First-principles data

PBE predicts that Na3BrI2 in P-3m1 (+2% biaxial strain in the (0001) plane) has a wavenumber of the lowest-lying optical phonon at the Brillouin zone centre (negative if imaginary) of 41.70 1/cm and a mean electronic dielectric constant ε∞ of 3.162.
GFN1-xTB (tight binding) predicts that niobium diselenide in P6₃/mmc (remark: without LO-TO splitting) has a highest-frequency Γ mode without LO–TO splitting of 263 1/cm.